Within r2SCAN+U, rhombohedral CoPtF<sub>6</sub>(01-12) surface (space group R-3) (F termination above 2 F) is found to have an empty surface states below conduction bottom of 0.18 eV and a tensile surface stress averaged over directions of 0.5 N/m.

Within r²SCAN, the (11-20) surface of Fe(IO3)3 (space group P63) (ending in half a plane of Fe over O) is found to have an empty surface states below conduction bottom of 0.16 eV and a tensile surface stress averaged over directions of -0.1 N/m.

monoclinic CuGeO<sub>3</sub>(100) surface (space group P2<sub>1</sub>/c) (a half-occupied layer of O termination above a half-occupied layer of Ge, a half-occupied layer of O and O) was studied in r²SCAN, where its empty surface states below conduction bottom equals 0.34 eV and its tensile surface stress averaged over directions equals 2.7 N/m.

Within r²SCAN, rhombohedral Cu<sub>3</sub>VTe<sub>3</sub>Se(11-20) surface (space group R3m) (a half-occupied layer of Cu<sub>2</sub>Te<sub>2</sub> termination above CuVTeSe) is found to have an empty surface states below conduction bottom of 0.11 eV and a tensile surface stress averaged over directions of 0.1 N/m.